{"formula": "In4GaN5", "sg": "P21", "xc": "Meep, on r2SCAN with the gap of HSE06", "wire-grid extinction ratio at 193 nm [dB]": 43.6}
{"formula": "PbCu2O2", "sg": "C2/c", "case": "temperature: 300", "xc": "Boltzmann equation in the hybrid HSE06", "mean lattice thermal conductivity at 300 K by the Boltzmann equation in HSE06 [W/(m K)]": 3.46, "lattice thermal conductivity in its worst direction at 300 K by the Boltzmann equation in HSE06 [W/(m K)]": 2.80, "ratio of the best direction's lattice thermal conductivity to the worst's at 300 K by the Boltzmann equation in HSE06": 1.56, "mean width of the phonons, as a share of their frequency, in HSE06 at 300 K [%]": 2.1, "share of the lattice thermal conductivity that is tunnelling between modes in HSE06 at 300 K [%]": 5.00}
{"formula": "NaLa2FeO6", "sg": "P21/c", "xc": "r2SCAN+U", "calculated Kane energy of the transition across the least direct gap [eV]": 0.06, "calculated height of the onset of absorption above the band gap [eV]": 0.17, "birefringence at 589 nm": 0.141, "refractive index at 589 nm": 3.32}
{"formula": "NaAu3Hf2O6", "sg": "C2/m", "xc": "r²SCAN", "net magnetic moment [μB per atom]": 0.00}
{"formula": "RhTa5O14", "sg": "P2/c", "xc": "HSE06", "calculated least direct gap [eV]": 2.89}
{"formula": "Bi2SbTe4", "sg": "R-3m", "xc": "r2SCAN+rVV10", "volume [Å³ per atom]": 33.7}
{"formula": "CaGeN2", "sg": "P212121", "xc": "r2SCAN+U", "calculated band gap [eV]": 3.46}
{"formula": "Ag2MgSiTe4", "sg": "I-4", "xc": "r2SCAN+rVV10", "density [g/cm³]": 5.26, "energy above competing phases [meV/atom]": 18, "cohesive energy [eV/atom]": 3.18}
{"formula": "wurtzite BAs", "sg": "P63mc", "xc": "HSE06+D3", "calculated band gap [eV]": 1.73, "lab value": "BAs (zincblende, F-43m): band gap = 1.82 eV"}
{"formula": "Si3O6At", "sg": "C2/m", "xc": "r²SCAN", "formation energy [eV per atom]": -2.68}
{"formula": "CuRhO2(20-23) surface", "sg": "P63/mmc", "xc": "r2SCAN+U", "surface energy [J/m²]": 1.54}
{"formula": "Y2AlTeSeBr3Cl2", "sg": "C2", "xc": "r²SCAN", "shear modulus [GPa]": 5, "Young's modulus [GPa]": 13}
{"formula": "Pb3WN4", "sg": "I-43m", "xc": "r²SCAN", "volume [Å³ per atom]": 17.5}
{"formula": "CaMg4SnBi2", "sg": "R-3m", "xc": "HSE06", "volume [Å³ per atom]": 28.5}
{"formula": "Ti2ON", "sg": "R-3m", "xc": "r²SCAN", "net magnetic moment [μB per atom]": 0.00}
{"formula": "B2 TaW", "case": "spin-orbit: if heavy", "xc": "the bands' velocities (r2SCAN, with PBEsol's spin-orbit correction)", "plasma energy in r2SCAN, with any correction for spin-orbit coupling [eV]": 7.86}